- In$_{3}$Ga$_{3}$AlSb$_{7}$ (R3m, rhombohedral), -3% [0001] uniaxial strain: PBE mean transverse strain ε$_{trans}$ 0.698 %
- Ge$_{2}$Al$_{2}$O$_{5}$ (P$\bar{3}$m1, trigonal), using the Ge$_{2}$Ga$_{2}$O$_{5}$ cell parameters: rVV10 reciprocal of the direction-averaged inverse hole effective mass 1.022 mₑ
- TiSiO$_{4}$ (P$\bar{3}$m1, trigonal), under 8 GPa: LDA calculated bandgap 3.3 eV
- AlB$_{2}$N$_{3}$ (Fmm2, orthorhombic), under 1.5 GPa: rev-vdW-DF2 longest center-to-vertex distance in the B coordination polyhedron 1.513 angstrom, change in cell volume -4.510 %